DFT results

We ran r2SCAN on Mg2Zr5O12 (P-1, triclinic) and found that its elastic constant C45 is -15.2 GPa, its elastic constant C46 is -8.1 GPa and its elastic constant C56 is -3.3 GPa.
We ran r2SCAN+U on Co3O2(BO3) ludwigite and found that its elastic constant C11 is 366 GPa, its elastic constant C12 is 139 GPa, its elastic constant C13 is 131 GPa, its elastic constant C22 is 339 GPa, its elastic constant C23 is 97.8 GPa and its elastic constant C33 is 279 GPa.
When Ti6NbSb (Amm2, orthorhombic) is calculated with r2SCAN, the elastic constant C11 is 152 GPa, the elastic constant C12 is 117 GPa, the elastic constant C13 is 61.4 GPa, the elastic constant C22 is 146 GPa, the elastic constant C23 is 92.6 GPa and the elastic constant C33 is 188 GPa.
We ran r2SCAN on La6ZnIn5 (Cmmm) and found that its elastic constant C11 is 95.4 GPa, its elastic constant C12 is 14.1 GPa, its elastic constant C13 is 44.2 GPa, its elastic constant C22 is 94.9 GPa, its elastic constant C23 is 40.2 GPa and its elastic constant C33 is 64.7 GPa.
When MnPd8Cu2 (C2/m) is calculated with r2SCAN, the elastic constant C46 is 3.5 GPa.
When CaPuO2I (P21/m, monoclinic) is calculated with r2SCAN, the elastic constant C11 is 61.7 GPa, the elastic constant C12 is 25.5 GPa, the elastic constant C13 is 26.3 GPa, the elastic constant C22 is 97.5 GPa, the elastic constant C23 is 31.6 GPa and the elastic constant C33 is 80.2 GPa.
We ran r2SCAN on ScPd2 (Pnma, orthorhombic) and found that its elastic constant C11 is 228 GPa, its elastic constant C12 is 117 GPa, its elastic constant C13 is 86.7 GPa, its elastic constant C22 is 182 GPa, its elastic constant C23 is 129 GPa and its elastic constant C33 is 208 GPa.
When Y3Cu4Ge2Si2 (Immm, orthorhombic) is calculated with r2SCAN, the elastic constant C44 is 66.8 GPa, the elastic constant C55 is 77.3 GPa and the elastic constant C66 is 91.4 GPa.
When MgMnGa2O6 (R3, rhombohedral) is calculated with r2SCAN+U, the elastic constant C11 is 368 GPa, the elastic constant C12 is 154 GPa, the elastic constant C13 is 119 GPa, the elastic constant C33 is 338 GPa, the elastic constant C44 is 97.3 GPa and the elastic constant C14 is 14.5 GPa.
When Sc8NiCu2 (C2/m) is calculated with r2SCAN, the elastic constant C44 is 49.0 GPa, the elastic constant C55 is 22.4 GPa, the elastic constant C66 is 49.3 GPa, the elastic constant C15 is -0.2 GPa, the elastic constant C25 is -0.9 GPa and the elastic constant C35 is -5.8 GPa.
We ran r2SCAN+rVV10 on SnTe2Se6 (C2/m, monoclinic) and found that its elastic constant C46 is 9.9 GPa.
When orthorhombic lanthanum ytterbium oxide (Pnma, orthorhombic) is calculated with r2SCAN, the elastic constant C11 is 258 GPa, the elastic constant C12 is 104 GPa, the elastic constant C13 is 118 GPa, the elastic constant C22 is 205 GPa, the elastic constant C23 is 104 GPa and the elastic constant C33 is 257 GPa.